r2SCAN+D3(BJ)-ATM run on CuCdAlS3 (Cm) (remark: doubtful) finished: reciprocal of the direction-averaged inverse hole effective mass = 1.150 mₑ
r2SCAN run on GaNbO4 (I4_1md, tetragonal) finished: reciprocal of the direction-averaged inverse hole effective mass = 1.877 mₑ
rVV10 run on SnGeS3 (P2_1/c, monoclinic) finished: reciprocal of the direction-averaged inverse hole effective mass = 0.777 mₑ
HSE06 run on La2PbSnO6 (R3, rhombohedral) finished: reciprocal of the direction-averaged inverse hole effective mass = 1.850 mₑ
PBEsol run on In2Ga3P4As (Imm2, orthorhombic) finished: reciprocal of the direction-averaged inverse hole effective mass = 0.155 mₑ, polycrystalline shear modulus in the Voigt-Reuss-Hill approximation = 40.87 GPa, Hill-averaged Young's modulus = 103.5 GPa, Poisson's ratio νH in the Hill approximation = 0.266, Vickers hardness predicted by an empirical model = 6.171 GPa
LDA run on Tl2SnF2Br2Cl2 (C2/m, monoclinic) finished: reciprocal of the direction-averaged inverse hole effective mass = 0.732 mₑ
TASK run on MgLi2SiS4 (I-42m, tetragonal) finished: reciprocal of the direction-averaged inverse hole effective mass = 1.585 mₑ
r2SCAN run on Sn3ZnO4 (Amm2), sheet, 1 layer finished: reciprocal of the direction-averaged inverse hole effective mass = 5.194 mₑ
r2SCAN+rVV10 run on TlCdFBr2 (P2_1/m, monoclinic) (remark: doubtful) finished: reciprocal of the direction-averaged inverse hole effective mass = 1.387 mₑ
r2SCAN run on Bi2SnO5 (Cmc2_1, orthorhombic) (remark: doubtful) finished: reciprocal of the direction-averaged inverse hole effective mass = 3.867 mₑ
mTASK run on Cs3K2NaP3H3 (R3, rhombohedral) (remark: doubtful) finished: reciprocal of the direction-averaged inverse hole effective mass = 3.295 mₑ
r2SCAN+D3(BJ) run on ZrBr2I2 (C2/c, monoclinic) finished: reciprocal of the direction-averaged inverse hole effective mass = 0.761 mₑ
v2-sregTM run on ZnGa2Po2Te2 (C2, monoclinic) finished: reciprocal of the direction-averaged inverse hole effective mass = 0.269 mₑ
GLLB-SC run on Ga2SeS, sheet (remark: doubtful) finished: reciprocal of the direction-averaged inverse hole effective mass = 3.096 mₑ
PBEsol+D3(BJ) run on Sr2PbSnO6 (P2_1/c, monoclinic) finished: reciprocal of the direction-averaged inverse hole effective mass = 2.066 mₑ
r2SCAN run on ZnSiSbAs (I2_12_12_1, orthorhombic) finished: reciprocal of the direction-averaged inverse hole effective mass = 0.138 mₑ, polycrystalline shear modulus in the Voigt-Reuss-Hill approximation = 40.17 GPa, Hill-averaged Young's modulus = 99.96 GPa, Poisson's ratio νH in the Hill approximation = 0.244, polycrystalline longitudinal sound velocity = 4.902 km s⁻¹, isotropic aggregate VS = 2.852 km s⁻¹
PBEsol run on Cs2Ag4BrCl5 (Amm2) (remark: doubtful) finished: reciprocal of the direction-averaged inverse hole effective mass = 1.581 mₑ
HSE06 run on Cs3TlK4S4 (Pm, monoclinic) (remark: doubtful) finished: reciprocal of the direction-averaged inverse hole effective mass = 1.790 mₑ
LDA+U run on CoTeBr (R3m, rhombohedral) finished: reciprocal of the direction-averaged inverse hole effective mass = 0.796 mₑ
TPSS run on CsRbMg2P2 (P4mm, tetragonal) (remark: doubtful) finished: reciprocal of the direction-averaged inverse hole effective mass = 0.782 mₑ
r2SCAN run on Ca2TiPb3O10 (P-1) finished: reciprocal of the direction-averaged inverse hole effective mass = 2.675 mₑ, formation energy referenced to the P-1 phases of CaTi2O5 and CaPb2O5 = 29.73 meV/atom
TASK run on SrCaTa2N2O4 (Pm) (remark: doubtful) finished: reciprocal of the direction-averaged inverse hole effective mass = 0.819 mₑ
vdW-DF-C09 run on Zn4SSe2Te (Amm2) finished: reciprocal of the direction-averaged inverse hole effective mass = 0.241 mₑ
PBEsol run on Ca3Hf2SnN6 (C2/m, monoclinic) finished: reciprocal of the direction-averaged inverse hole effective mass = 0.432 mₑ, polycrystalline shear modulus in the Voigt-Reuss-Hill approximation = 118.1 GPa, Hill-averaged Young's modulus = 287.7 GPa, highest zone-center phonon frequency of the computed cell = 613.4 cm⁻¹, formation energy referenced to the R-3m phases of CaHfN2 and CaSnN2 = 46.47 meV/atom, Poisson's ratio νH in the Hill approximation = 0.218